When an H atom (neighbours Ga at 1.63 Å (which has 3 O), In at 2.36 Å (5 O); nearest O at 2.60 and 2.65 Å) at an O vacancy holding one H (charge 0; as H on metal; the missing O was bonded to 1 In and 2 Ga; nearest metals Ga at 1.8 Å, Ga at 2.2 Å, In at 2.2 Å, Ga at 2.9 Å and Ga at 3.3 Å) in amorphous In-Ga oxide (In:Ga = 1:5) is calculated with r2SCAN meta-GGA (remark: not checked against measurements; a learned potential made the glass; it may ionize in a larger cell; this form is never the stable one in HSE06), the ¹H isotropic hyperfine parameter a is 4.3 MHz, the A_min(¹H) (hyperfine principal value of smallest magnitude) is 3.2 MHz, the ¹H hyperfine coupling tensor principal component (intermediate in magnitude) is 3.4 MHz and the ¹H A-tensor principal value (largest by absolute value) is 6.3 MHz.
When an H atom (neighbours Zn at 1.80 Å (which has 3 O), In at 1.87 Å (5 O), In at 2.38 Å (4 O); nearest O at 2.63 and 2.75 Å) at an O vacancy holding one H (charge 0; as H on metal; the missing O was bonded to 3 In and 1 Zn; nearest metals Zn at 1.9 Å, In at 2.0 Å, In at 2.3 Å, In at 2.6 Å and Zn at 3.7 Å) in amorphous In-Ga-Zn oxide (In:Ga:Zn = 1:1:2) is calculated with LAK on r²SCAN geometries (remark: not checked against measurements; a learned potential made the glass; it may ionize in a larger cell; this form is never the stable one in HSE06), the ¹H isotropic hyperfine parameter a is 57.1 MHz, the A_min(¹H) (hyperfine principal value of smallest magnitude) is 48.9 MHz, the ¹H hyperfine coupling tensor principal component (intermediate in magnitude) is 50.0 MHz and the ¹H A-tensor principal value (largest by absolute value) is 72.5 MHz.
We ran r2SCAN meta-GGA on an H atom (neighbours Ga at 1.56 Å (which has 3 O); nearest O at 2.79 and 2.85 Å) at an O vacancy holding one H (charge 0; as H on metal; the missing O was bonded to 3 Ga; nearest metals Ga at 1.9 Å, Ga at 2.1 Å, Ga at 2.3 Å, Ga at 3.1 Å and Ga at 3.1 Å) in a-Ga2O3 (remark: not checked against measurements; a learned potential made the glass; this form is never the stable one in HSE06) and found that its ¹H isotropic hyperfine parameter a is 13.5 MHz, its A_min(¹H) (hyperfine principal value of smallest magnitude) is 6.0 MHz, its ¹H hyperfine coupling tensor principal component (intermediate in magnitude) is 7.1 MHz and its ¹H A-tensor principal value (largest by absolute value) is 27.4 MHz.